{"compound": "ordered W₀.₅Mo₀.₅STe", "space_group": "P6̄m2, no. 187", "method": "r2SCAN+rVV10", "bulk modulus [GPa]": 50}
{"compound": "Fe₃SO₆", "space_group": "R3, no. 146", "system": "external pressure of 5 GPa", "method": "HSEsol", "theoretical band gap [eV]": 0.00}
{"compound": "ordered Sn₀.₁Si₀.₄Ge₀.₅", "space_group": "Cm, no. 8", "method": "r2SCAN", "hole mass (harmonic mean over directions) [m_e]": 0.140}
{"compound": "CdSn₃O₄", "system": "free-standing 2D crystal", "method": "HSE06@PBE", "remark": "doubtful", "ionization potential [eV]": 5.13}
{"compound": "SrSbSe₂F", "system": "free-standing 2D crystal", "method": "PBEsol", "lattice constant a [Å]": 4.042, "mean distance to the nearest neighbour [Å]": 2.574, "height between the outermost atoms [Å]": 11.30}
{"compound": "GeSiN2O", "space_group": "Cm", "system": "+1.2% uniaxial strain along [001]", "method": "HSE06@PBE", "theoretical smallest direct gap [eV]": 5.074}
{"compound": "β-zinc pyrovanadate", "space_group": "C2/m, no. 12", "method": "rSCAN", "theoretical smallest direct gap [eV]": 2.758}
{"compound": "Mo2N", "space_group": "I41/amd", "method": "revTPSS", "density of states within about 0.2 eV of the Fermi level [states/eV per atom]": 0.670}